DFT results

orthorhombic Cu2RbI3 (Cmcm) by r2SCAN meta-GGA → average volume per atom 34.7 A^3/atom
rhombohedral Mg22Y6Li (R3m) by r2SCAN meta-GGA → ΔEf -0.07 eV/atom